Calculated properties

* Al8PAs3Sb4 (Pm), neutral Al vacancy (site 5 of 8), 32-atom cell: HSE06 theoretical HOMO-LUMO energy gap ΔEHL 0.000 eV
* (110)-oriented Ni1 Ru4 Y5 surface (P4/mmm), 4.8-Å-thick slab: r2SCAN E_surf 1.37 J/m²
* B1 Cu1 Hg2 Se4 (C2): M05 theoretical band gap 1.79 eV
* Br5 I1 In2 K2 (P1): PET-OMAD-S+D3(BJ) (machine-learned potential) (remark: doubtful: it relaxed to a cell whose proportions differ from the given one's by over 8%) enthalpy of formation -1.33 eV atom⁻¹
* Al7 As3 In1 P5 (Cm), neutral aluminum vacancy (site 7 of 7), 32-atom cell, μi = μi(pure element): LDA (remark: doubtful: it includes the strain energy of another functional's geometry) formation energy E_f 3.89 eV
* (11-20)-oriented F6 Ra1 W1 surface (R-3m), 7.6-Å-thick slab: HSE06 ionization potential (IP) 4.75 eV
* (110)-oriented Ag7 Pt3 surface (Pmm2), 6.9-Å-thick slab: HSE12s work function 4.69 eV
* Sc2AgGa2 (C2/m): r2SCAN mean density of states in a window of roughly ±0.4 eV centred on EF 0.580 states/eV per atom
* (11-20)-oriented B8 barium monoxide surface, 11.2-Å-thick slab: HSE06 theoretical band gap 2.02 eV; vs experimental value: bulk BaO (cubic, Fm-3m): band gap 3.8 eV (300 K)
* HfTaW2Si2 (Fmm2), (110) surface, 8.7 Å film: AM05 work function 3.78 eV
* (010)-oriented Be1 Te2 Zn1 surface (Pna2_1), 4.1-Å-thick slab: HSE12 ionization potential (IP) 6.48 eV
* Sc4Co (I4/m): LDA (remark: doubtful: it includes the strain energy of another functional's geometry) enthalpy of formation -0.16 eV atom⁻¹
* Mn1 S5 Se1 Ti2 (Cm): r2SCAN+rVV10 V/N 19.5 Å^3/atom
* HfZrNbVN4 (P1): r2SCAN+rVV10 (remark: doubtful: it includes the strain energy of another functional's geometry) mixing energy relative to Hf2NbVN4 and Zr2NbVN4 in the Cm structure 0.025 meV/atom
* ilmenite-type ZnSiO3 (R-3), (11-20) surface, 9.5 Å film: HSE06 avg. NN distance rNN 1.765 Å, distance between the top and bottom atomic planes of the slab 9.233 Å, shortest interatomic contact 1.615 Å
* Br6 Ca1 Th1 (Pmma), two-dimensional structure, 2-layer stack: HSEsol+SOC (remark: doubtful: the cell may not be fully relaxed) theoretical band gap 3.15 eV
* hafnium triselenide (HfSe3), iodine at the selenium position (3-fold site) in a sheet, on 1 of 48 sublattice sites: HSE06 theoretical widest gap in the density of states around EF 0.662 eV, theoretical HOMO-LUMO energy gap ΔEHL 0.000 eV
* Pb4 S2 Se5 Sn4 Te1 (Pm): PET-MAD-S 1.6 (machine-learned potential) enthalpy of formation -0.53 eV atom⁻¹
* Ba2 Ca1 Mg3 (P4/mmm), strontium at the calcium position, on 1 of 4 sublattice sites: HISS mean density of states in a window of roughly ±0.4 eV centred on EF 0.803 states/eV per atom
* Cu2 Ga2 Ni1 Pd1 Zr2 (P-4m2), zinc at the gallium position, on 1 of 8 sublattice sites: HSE06 energy of substitution 0.78 eV
* ZrSiO4 (I41/amd): MACE-MPA-0+D3(BJ) (machine-learned potential) enthalpy of formation -3.34 eV atom⁻¹; vs experimental value: formation enthalpy -2034.2 kJ/mol (zircon, 298.15 K)
* barium indium oxide (Ba2In2O5) (C2/m), (001) surface plane, 5.9-Å-thick slab: HSE06 E_surf 1.15 J/m²
* Ag1 Hf1 Zr2 (P4/mmm): PBEsol V/N 20.6 Å^3/atom
* Zn2SnSiN4 (I-4), neutral Zn-on-Si antisite, 40-atom cell: r2SCAN (remark: doubtful: the moment doesn't fit the electron count, so bands are partly filled on this k-mesh) theoretical widest gap in the density of states around EF 1.262 eV, theoretical HOMO-LUMO energy gap ΔEHL 0.000 eV